Calculated properties

cubic Sc2O3 [Ia-3], Zr on Sc's site | HSE06 hybrid DFT | net spin moment (charge +1) 0 μB | net spin moment (charge -1) 0 μB
MgVN2 (magnesium vanadium nitride) [P2/c], (111)-oriented surface, top layer MgVN2, then MgVN2 | r2SCAN meta-GGA | moment within spheres of topmost atoms (V) 0.16 μB
orthorhombic Pt3Si(011) slab, top layer Pt, then PtSi | r2SCAN meta-GGA | tensile surface stress averaged over directions 2.9 N/m
Ruddlesden-Popper SrLa2Al2O7 [I4/mmm], Mg on La's site | r2SCAN with HSE06 band edges (remark: further charges may be stable) | zero phonon line (electron capture at charge 0) 3.60 eV | relaxation energy (electron capture at charge 0) 1.06 eV | mean phonon energy (electron capture at charge 0) 44 meV | lower bound on the Huang Rhys factor (electron capture at charge 0) 24.3 | classical barrier to nonradiative capture (electron capture at charge 0) 1.52 eV | emission peak if radiative (electron capture at charge 0) 2.54 eV
Sc3Si5 (scandium silicide) [Fdd2], (010)-oriented surface, top layer half a layer of ScSi, then Si | r2SCAN meta-GGA | surface energy 1.2 J/m2
rhombohedral barium titanate, Cu_{Ti} center | r2SCAN with HSE06 band edges (remark: further charges may be stable) | transition level above valence band (-1/-2) 1.58 eV | transition level below conduction band (-1/-2) 2.38 eV | transition level above valence band (-2/-3) 2.79 eV | transition level below conduction band (-2/-3) 1.17 eV
As2SeS2(101) slab [P2_1/c], top layer AsSeS, then As2S2, from the bulk band edges | HSE06 hybrid DFT | ionization potential 6.2 eV
NiAs-type aluminum phosphide(0001) slab, top layer half a layer of P, then Al | r2SCAN meta-GGA | work function 5.8 eV
As2O5 [P212121], interstitial Li | r2SCAN with HSE06 band edges (remark: further charges may be stable) | unpaired electrons (charge +1) 0.00 | unpaired electrons (charge 0) 1
ordered Ba0.5Sr0.5AgSeF(100) slab [P4mm], top layer BaAgSeF, then SrAgSeF, from the bulk band edges | r2SCAN meta-GGA | ionization potential 3.9 eV
antifluorite K2PtCl6 [Fm-3m], Cl vacancy | r2SCAN+rVV10 with HSE06 band edges | unpaired electrons (charge +1) 0.00 | unpaired electrons (charge 0) 1 | unpaired electrons (charge -1) 0.00
Cs3LiTi7O16 (cesium lithium titanium oxide) [P1], Cs_{i} center, at the defect's most favorable μ limit | r2SCAN with HSE06 band edges (remark: further charges may be stable) | formation energy with Fermi level in mid gap 0.17 eV
C15 Ni2Zr(100) slab, top layer half a layer of Zr, then 2 Ni | r2SCAN meta-GGA | tensile surface stress averaged over directions 2.0 N/m
AuOF [R-3], O_{F} center, at the chemical potentials of the host's decomposition phases | r2SCAN with HSE06 band edges (remark: further charges may be stable) | formation energy with Fermi level at valence band top (charge 0) 1.52 eV | formation energy with Fermi level at valence band top (charge -1) 4.74 eV
half-Heusler BiNiTm(100) slab, top layer Ni, then TmBi, from the bulk band edges | r2SCAN meta-GGA (remark: 4f levels left out) | ionization potential 3.6 eV
MgCaGe2O6 [C2/c], electron self-trapping | r2SCAN meta-GGA (remark: no self-trapped carrier was found) | trapping energy 0.00 eV
SrAs (strontium arsenide) [P-62m], S_{As} center, 4h site at (1/3, 2/3, 0.21) | r2SCAN+rVV10 with HSE06 band edges (remark: further charges may be stable) | zero phonon line (electron capture at charge 0) 0.45 eV | relaxation energy (electron capture at charge 0) 0.36 eV | mean phonon energy (electron capture at charge 0) 18 meV | lower bound on the Huang Rhys factor (electron capture at charge 0) 19.9 | classical barrier to nonradiative capture (electron capture at charge 0) 0.01 eV
nickel trifluoride [R-3] | r2SCAN+U | magnetic moment 0.2 μB/atom
Y-Au-Ga-Al compound YAu2GaAl [P4/nmm], (100)-oriented surface, top layer YAu2GaAl, then YAu2GaAl | r2SCAN meta-GGA | work function 4.3 eV
anatase titanium dioxide, lanthanum–vacancy pair moving on the titanium sublattice, q=-5 | HSE06 hybrid DFT (remark: this method missed its lab check) | migration barrier (along [1 0 0]) 2.30 eV
BaCaSi [Pnma], (001) surface, ending in Ba over Si | r2SCAN meta-GGA | surface energy 0.6 J/m2
Ca0.5Y0.5Mn2Ge2 [I4/mmm], random substitutional alloy | r2SCAN meta-GGA | mixing energy 4.2 meV/atom | interaction parameter 0.084 eV per shared site | net spin moment 0.00 μB/atom | density 5.76 g/cm³ | volume above Vegard's law -0.5 %
MgCuAs (magnesium copper arsenide) [P4/nmm], V_{Cu} center | r2SCAN with HSE06 band edges (remark: Its formation energy is below zero at every Fermi level, so either the crystal takes up this defect in bulk, or a competing phase that would limit it isn't listed) | transition level above valence band (0/-1) 0.01 eV | transition level below conduction band (0/-1) 0.22 eV
IGZO [P2/m], F_{i} center, alloy in an ordered configuration | HSE06 hybrid DFT (remark: F_i(+1) can rearrange into a lower defect; F_i can rearrange into a lower defect) | transition level above valence band (+2/+1) 0.04 eV | transition level below conduction band (+2/+1) 2.95 eV | transition level above valence band (+1/0) 0.42 eV | transition level below conduction band (+1/0) 2.56 eV